First-principles data

monoclinic HfO2 (space group P21/c), In on Hf's site next to N on O's site, charge -1, spin 1/2, on the O site with 3 Hf at a mean 2.08 Å, about C1 symmetry, nucleus: Hf with 6 O at 2.04 to 2.25 Å and 1 N at 2.16 Å, 2.16 Å from the atom with the most spin
functional: PBEsol on HSE06 geometries
remark: this charge is never the stable one
net spin on the atom (in its Voronoi cell): -0.005 electrons

rutile titanium(IV) oxide (space group #136), Ru_Ti, charge -1, spin 1/2, about D2h symmetry, nucleus: Ti with 6 O at 1.94 to 2.01 Å, 3.57 Å from the atom with the most spin, mean of 4 alike
functional: HSE06 hybrid DFT
net spin on the atom (in its Voronoi cell): 0.007 electrons
net d spin on the atom (in its PAW sphere): 0.007 electrons

monoclinic zirconium(IV) oxide, Hᵢ–Y_Zr pair, charge +1, spin 1/2, about C1 symmetry, nucleus: Y with 7 O at 2.16 to 2.47 Å, part of the defect, 2.47 Å from the atom with the most spin
functional: r²SCAN on HSE06 geometries
remark: a lower, rearranged state exists
net spin on the atom (in its Voronoi cell): 0.005 electrons

gallium monophosphide, Cr_Ga, charge 0, spin 3/2, about C3v symmetry, nucleus: Cr with 4 P at 2.36 to 2.38 Å, part of the defect and with the most spin
functional: DD-PBE0 on HSE06 geometries
net spin on the atom (in its Voronoi cell): 3.151 electrons

4H-carborundum, O_C–Ga_Si pair, 4H polytype, charge 0, spin 1/2, on the hexagonal site of Si and the quasi-cubic site of C, about C1 symmetry, nucleus: Si with 4 C at 1.88 to 1.90 Å, 2.88 Å from the atom with the most spin
functional: DD-PBE0 on HSE06 geometries
net spin on the atom (in its Voronoi cell): 0.036 electrons

gallium mononitride, Beᵢ–Fe_Ga pair, charge +2, spin 5/2, about Cs symmetry, nucleus: Fe with 4 N at 1.95 to 2.10 Å, part of the defect and with the most spin
functional: PBEsol on HSE06 geometries
net spin on the atom (in its Voronoi cell): 3.834 electrons

hafnium(IV) silicate (space group #141), Ti_Hf–F_O pair, charge -1, spin 1, about Cs symmetry, nucleus: Si with 4 O at 1.60 to 1.63 Å, 3.51 Å from the atom with the most spin
functional: DD-PBE0 on HSE06 geometries
net spin on the atom (in its Voronoi cell): 0.004 electrons

hafnium zirconate (space group #7), Si_Hf–C_O pair, polar orthorhombic phase, Hf and Zr in alternate (001) planes, charge -1, spin 1/2, on the O site with 2 Hf and 2 Zr at a mean 2.19 Å, about C1 symmetry, nucleus: Si with 3 O at 1.67 to 1.74 Å and 1 C at 1.87 Å, part of the defect, 1.87 Å from the atom with the most spin
functional: r²SCAN on HSE06 geometries
remark: this charge is never the stable one
net spin on the atom (in its Voronoi cell): -0.001 electrons

quartz (silicon(IV) oxide) (space group #154), Ge_Si–Ga_Si pair, charge 0, spin 1/2, about C1 symmetry, nucleus: Si with 4 O at 1.60 to 1.62 Å, 3.97 Å from the atom with the most spin
functional: DD-PBE0 on HSE06 geometries
remark: HSE06, which gave the structure, may spread the hole too far
net spin on the atom (in its Voronoi cell): 0.000 electrons

hexagonal La2O3 (space group P-3m1), Mn on La's site, charge +1, spin 3/2, about Cs symmetry, nucleus: La with 7 O at 2.32 to 2.71 Å, 3.36 Å from the atom with the most spin, mean of 3 alike
functional: DD-PBE0 on HSE06 geometries
remark: this charge is never the stable one
net spin on the atom (in its Voronoi cell): 0.004 electrons

α-quartz GeO2 (space group P3121), Hf on Ge's site next to N on O's site, charge +1, spin 1, about C1 symmetry, nucleus: Hf with 4 O at 1.90 to 2.27 Å and 1 N at 2.35 Å, part of the defect, 2.35 Å from the atom with the most spin
functional: HSE06 hybrid DFT
net spin on the atom (in its Voronoi cell): -0.018 electrons
net s spin on the atom (in its PAW sphere): -0.001 electrons
net p spin on the atom (in its PAW sphere): -0.001 electrons
net d spin on the atom (in its PAW sphere): -0.018 electrons

cubic Y2O3 (space group Ia-3), N on O's site next to Si on Y's site, charge -1, spin 1/2, on the Y site with 6 O at a mean 2.28 Å, about C1 symmetry, nucleus: Y with 6 O at 2.19 to 2.62 Å, with the most spin
functional: HSE06 hybrid DFT
remark: this charge is never the stable one
net spin on the atom (in its Voronoi cell): 0.232 electrons
net s spin on the atom (in its PAW sphere): 0.017 electrons
net p spin on the atom (in its PAW sphere): 0.036 electrons
net d spin on the atom (in its PAW sphere): 0.099 electrons
net f spin on the atom (in its PAW sphere): 0.002 electrons

β-Si3N4 (space group P63/m), Nb on Si's site, charge 0, spin 1/2, about Cs symmetry, nucleus: Si with 4 N at 1.71 to 1.76 Å, 3.0 Å from the atom with the most spin, mean of 2 alike
functional: DD-PBE0 on HSE06 geometries
net spin on the atom (in its Voronoi cell): 0.018 electrons

zinc-blende SiGe (space group #216), Ir_Si, an ordered alloy, charge 0, spin 1/2, about C3v symmetry, nucleus: Si with 4 Ge at 2.40 Å, 6.9 Å from the atom with the most spin, mean of 3 alike
functional: DD-PBE0 on HSE06 geometries
net spin on the atom (in its Voronoi cell): 0.003 electrons

germanium, Mnᵢ, at the measured lattice, charge +1, spin 2, about C3v symmetry, nucleus: Ge with 4 Ge at 2.45 Å, 4.91 Å from the atom with the most spin
functional: HSE06 hybrid DFT
net spin on the atom (in its Voronoi cell): 0.004 electrons
net s spin on the atom (in its PAW sphere): -0.004 electrons
net p spin on the atom (in its PAW sphere): 0.002 electrons
net d spin on the atom (in its PAW sphere): 0.001 electrons

monoclinic gallium sesquioxide, Fe_Ga–F_O pair, charge +1, spin 5/2, on the O site with 3 Ga at a mean 1.91 Å and the Ga site with 6 O at a mean 2.00 Å, about C1 symmetry, nucleus: F with 2 Ga at 1.92 to 2.20 Å and 1 Fe at 2.19 Å, part of the defect, 2.19 Å from the atom with the most spin
functional: HSE06 hybrid DFT
net spin on the atom (in its Voronoi cell): 0.038 electrons
net s spin on the atom (in its PAW sphere): 0.002 electrons
net p spin on the atom (in its PAW sphere): 0.027 electrons

elemental silicon, Se_Si–Pt_Si pair, charge +1, spin 1/2, about C1 symmetry, nucleus: Si with 3 Si at 2.33 to 2.37 Å and 1 Pt at 2.34 Å, 2.34 Å from the atom with the most spin
functional: HSE06 hybrid DFT
remark: sensitive to the k-mesh
net spin on the atom (in its Voronoi cell): 0.194 electrons
net s spin on the atom (in its PAW sphere): 0.012 electrons
net p spin on the atom (in its PAW sphere): 0.068 electrons
net d spin on the atom (in its PAW sphere): 0.001 electrons

aluminium nitride, Zr_Al–Si_Al pair, charge +1, spin 1/2, about C1 symmetry, nucleus: Zr with 5 N at 2.03 to 2.73 Å, part of the defect and with the most spin
functional: HSE06 hybrid DFT
net spin on the atom (in its Voronoi cell): 0.615 electrons
net s spin on the atom (in its PAW sphere): 0.041 electrons
net p spin on the atom (in its PAW sphere): -0.002 electrons
net d spin on the atom (in its PAW sphere): 0.428 electrons
net f spin on the atom (in its PAW sphere): 0.001 electrons

diamond (carbon), Sn_C–Mg_C pair, charge +1, spin 1/2, about Cs symmetry, nucleus: Sn with 6 C at 1.97 to 2.31 Å and 1 Mg at 2.26 Å, part of the defect, 1.99 Å from the atom with the most spin
functional: DD-PBE0 on HSE06 geometries
net spin on the atom (in its Voronoi cell): 0.011 electrons

rutile tin(IV) oxide (space group #136), Mn_Sn, charge 0, spin 3/2, about D2h symmetry, nucleus: Sn with 6 O at 2.05 to 2.09 Å, 3.67 Å from the atom with the most spin, mean of 4 alike
functional: DD-PBE0 on HSE06 geometries
net spin on the atom (in its Voronoi cell): 0.001 electrons

sapphire (aluminum(III) oxide), V_Al–Ca_Al pair, charge -3, spin 1/2, about C1 symmetry, nucleus: Al with 6 O at 1.82 to 1.97 Å, 3.86 Å from the atom with the most spin
functional: PBEsol on HSE06 geometries
net spin on the atom (in its Voronoi cell): 0.012 electrons

h-boron nitride, N_B–Al_B pair, at the measured lattice, charge +1, spin 1/2, about C1 symmetry, nucleus: Al with 4 N at 1.74 to 2.04 Å, part of the defect, 2.75 Å from the atom with the most spin
functional: DD-PBE0 on HSE06 geometries
net spin on the atom (in its Voronoi cell): 0.013 electrons